HSE06 hybrid DFT run on ordered GeSe0.75S0.25 in P-1, Ru incorporated on the Ge sublattice (Ru_{Ge}), an ordered alloy, on the 2i site with 1 S + 2 Se neighbours at a mean 2.53 Å (remark: a charge may not be stable) finished: q_min (lowest stable charge state) = -2 e
r²SCAN with HSE06 band edges run on dysprosium(III) oxide (Dy2O3) in Ia-3, interstitial Co (Co_{i}) (remark: a lower state may be missing; a further charge may be stable) finished: q_min (lowest stable charge state) = -1 e
HSE06 hybrid DFT run on ordered Mg0.25Zn0.75Se in P-43m, interstitial Pd (Pd_{i}), an ordered alloy (remark: a lower state may be missing; this method missed its lab check) finished: q_min (lowest stable charge state) = 0.00 e
DD-RSH-CAM run on InAl3As4 in P-43m, Ge on In's site, an ordered alloy (remark: a lower state may be missing; a charge may not be stable; a further charge may be stable; this method missed its lab check) finished: q_min (lowest stable charge state) = -1 e
r²SCAN+rVV10 with HSE06 band edges run on arsenic(III) selenide (As2Se3) in C2/m, interstitial Ag (Ag_{i}) (remark: a lower state may be missing; a charge may not be stable; this method missed its lab check) finished: q_min (lowest stable charge state) = -3 e
HSE06 hybrid DFT run on GaAl3P4 in P-43m, Re on Ga's site, an ordered alloy finished: q_min (lowest stable charge state) = -1 e
HSE06 hybrid DFT run on zinc-blende boron monophosphide, Pd incorporated on the B sublattice (Pd_{B}) finished: q_min (lowest stable charge state) = -1 e
r²SCAN+rVV10 with HSE06 band edges run on rock-salt lead sulphide, Pt incorporated on the Pb sublattice (Pt_{Pb}) (remark: this method missed its lab check) finished: q_min (lowest stable charge state) = -2 e
DD-RSH-CAM run on rhombohedral molybdenum(IV) sulfide, Gd incorporated on the Mo sublattice (Gd_{Mo}) (remark: a charge may not be stable; this method missed its lab check) finished: q_min (lowest stable charge state) = -3 e
DD-RSH-CAM run on hafnium dioxide (HfO2) in Pca2_1, interstitial Al (Al_{i}) (remark: a lower state may be missing; a further charge may be stable; this method missed its lab check) finished: q_min (lowest stable charge state) = -3 e
HSE06 hybrid DFT run on zinc-blende GaP in F-43m, Pt on Ga's site (remark: a charge may not be stable) finished: q_min (lowest stable charge state) = -3 e
r²SCAN with HSE06 band edges run on tetragonal BaTiO3 in P4mm, Nb on Ba's site (remark: the perfect host is probably unstable at 0 K; a lower state may be missing; a further charge may be stable) finished: q_min (lowest stable charge state) = 1 e